Simulation summary

compound & space group & functional & result \\
\hline
AgF$_6$Ge & P$\bar{1}$ & DFT (r2SCAN) & elastic constant (C45) 3.3 GPa; elastic constant (C46) 11.2 GPa; elastic constant (C56) 15.3 GPa \\
MoO$_6$Sr$_2$Ti & P2$_1$/c & r2SCAN+U & quadrupole coupling size (Ti) 18.8 MHz; highest NQR line (Ti) 3.99 MHz; field gradient Vzz (Mo) -10.3 ×10²¹ V/m²; field gradient's asymmetry (Mo) 0.08; quadrupole coupling size (Mo) 5.47 MHz; highest NQR line (Mo) 1.64 MHz \\
AuCa$_2$NRu & P4/mmm & DFT (r2SCAN) & interband ε2 (0.5 eV) 65; interband ε2 (0.75 eV) 46; interband ε2 (1 eV) 31; interband ε2 (1.25 eV) 18; interband ε2 (1.5 eV) 12; interband ε2 (2 eV) 9.8 \\
MnRh$_6$Sn & P4/mmm & DFT (r2SCAN) & calculated band gap with spin-orbit coupling 0.00 eV \\
CaNpS$_4$Tl$_2$ & P2/m & r2SCAN+rVV10 & net moment 0.00 μB per atom \\
Ba$_2$H$_6$MnO$_6$ & P2$_1$/c & r2SCAN+U shifted to the HSE06 gap & onset of direct absorption at 1 per μm 5.00 eV; calculated onset above band gap 1.06 eV; onset of direct absorption at 10 per μm 6.34 eV; direct absorption at 589 nm 0.00 per μm; efficiency of an ideal solar cell 0.5 μm thick by direct absorption 0.0 % \\
BiCl$_8$Pb$_2$Rb & P2/m & r2SCAN+rVV10 & electron density of states mass 1.9 m_e; effective density of conduction states at 300 K 6.4e+19 per cm³; distance to the next conduction band 0.02 eV; hole mass 1.0 m_e; hole density of states mass 0.98 m_e; effective density of valence states at 300 K 2.4e+19 per cm³ \\
Mo$_2$V$_2$W$_3$ & C2/m & DFT (r2SCAN) & reflectance (450 nm) 57 %; reflectance (550 nm) 56 %; reflectance (633 nm) 58 %; reflectance (650 nm) 59 % \\